Computed values

Task: estimate the r2SCANh result for Al32C16TeSe7S8 (space group I-4).
Answer: calculated band gap including spin-orbit coupling 2.24 eV, mass density 3.25 g/cm^3 and formation energy ΔE$_{cp}$ relative to the most competing phases 22 meV per atom

Q: What does GGA-PBEsol give for a Ca$_2$ScTaO$_6$(11$\bar{1}$) slab (space group P2$_1$/c, No. 14)?
A: The surface formation energy is 1.30 J m-2.

Q: What does a hydrogen-like model (on r2SCAN's band mass) give for the beryllium interstitial in SrCa$_3$O$_4$ (space group Pm$\bar{3}$m, No. 221) (remark: a hydrogen-like estimate)?
A: The donor level below the CBM is 0.03 eV and the trap depth of the deepest defect level, relative to the nearest band edge is 0.11 eV.

Q: What does r²SCAN give for low-temperature Mn$_4$Al$_{11}$?
A: The mean energy for a set of vacant lattice sites is 0.99 eV.

Task: estimate the r²SCAN result for a La$_3$Al$_4$Si$_6$(10$\bar{1}$3) slab (space group P$\bar{3}$m1, No. 164).
Answer: work function 3.43 eV

Q: What does r²SCAN give for a Zr$_5$NiSn$_3$(21$\bar{3}$0) slab (space group P6$_3$/mcm, No. 193) (ISPIN = 1)?
A: The surface formation energy is 1.57 J m-2.

Task: estimate the r²SCAN result for La$_2$Rh$_2$Cd (space group P4/mbm, No. 127).
Answer: mass density 8.49 g/cm^3, formation energy ΔE$_{cp}$ relative to the most competing phases 51 meV per atom, E$_{coh}$ 4.63 eV atom⁻¹ and density of states at the Fermi energy 0.66 per eV per atom

Task: estimate the r2SCAN+U result for scheelite-type SrMoO$_4$.
Answer: rigidity modulus 36 GPa and Young's modulus of elasticity 92 GPa
When it is measured, the shear modulus is 33 GPa and the Young's modulus is 87 GPa.

Q: What does r2SCAN+U give for ZnGa$_8$V$_7$O$_{24}$ (space group P$\bar{3}$m1, No. 164)?
A: The compression modulus is 213 GPa.

Q: What does r2SCAN+rVV10 give for CaSn$_2$F$_6$ (space group P$\bar{1}$, No. 2)?
A: The formation energy from the elements is -3.06 eV atom⁻¹.

Q: What does HSE06 (on a learned potential's structures, which DFT didn't relax again where its forces were small, with any size correction from that potential's own relaxations, and in HSE06's lattice) give for inverse spinel NiFe2O4 (space group Imma) (remark: here with no correction for the supercell's size)?
A: The O vacancy migration barrier along the lowest-energy path (HSE06) is 0.98 eV.

Q: What does r²SCAN give for Ni$_2$Ga$_3$ (space group P$\bar{3}$m1, No. 164)?
A: The elongation of the Wulff polyhedron is 1.13, the particle flatness (Wulff model) is 1, the surface area fraction of the dominant form on the equilibrium crystal shape is 48 %, the area-averaged γ of the equilibrium crystal shape (ECS) is 1.43 J m-2, the nanoparticle formation energy (size 5 nm) is -0.268 eV atom⁻¹ and the sphericity of the Wulff shape is 0.92.

Q: What does r2SCAN+rVV10 give for GeTe$_2$ (space group Fdd2, No. 43)?
A: The rigidity modulus is 10 GPa and the Young's modulus of elasticity is 25 GPa.

Task: estimate the r²SCAN result for MgIn$_2$O$_4$ (space group Imma, No. 74).
Answer: V/N 12.5 A^3/atom

Q: What does r2SCAN+U give for Sr15PbCo8Nb8O48 (space group F-43m)?
A: The mass density is 6.19 g/cm^3 and the formation energy ΔE$_{cp}$ relative to the most competing phases is 9 meV per atom.

Task: estimate the the study of adsorption in HSE06+D4 (starting from r2SCAN's structures) result for a Pb$_5$Nb$_3$O$_{12}$F(0001) slab (space group P6$_3$/m, No. 176).
Answer: E$_{ads}$(H) from HSE06+D4 0.62 eV

Task: estimate the r2SCAN+rVV10 result for SbSi$_4$Te$_5$ (space group Immm, No. 71).
Answer: formation energy from the elements 0.24 eV atom⁻¹

Task: estimate the vdW-DF3-opt2 result for LaBiOS2 (space group P4/nmm).
Answer: net magnetic moment μ 0.00 μB per atom

Task: estimate the r²SCAN result for AuIn (space group Pnma, No. 62).
Answer: net magnetic moment μ 0.00 μB per atom

Task: estimate the r²SCAN result for a neutral nitrogen monovacancy in Sc$_2$HfTaN$_4$ (space group P$\bar{6}$m2, No. 187) (N-rich conditions).
Answer: ΔE$_f$ 3.71 eV

Task: estimate the r2SCAN0 result for Sr$_{16}$WSi$_7$O$_{32}$ (space group P1, No. 1).
Answer: mass density 4.83 g/cm^3

Task: estimate the G0W0 with spin-orbit coupling result for Sr$_6$Si$_2$O (space group P2$_1$/c, No. 14).
Answer: calculated energy gap 0.76 eV

Q: What does r²SCAN give for a SrNdCrO$_4$(110) slab (space group I4mm, No. 107)?
A: The surface formation energy is 1.38 J m-2.

Q: What does HSE give for ZnAlON (space group Pmc2$_1$, No. 26) (remark: with a line 91% as strong at 775 cm⁻¹)?
A: The HSE06 frequency of the strongest IR mode is 546 1/cm.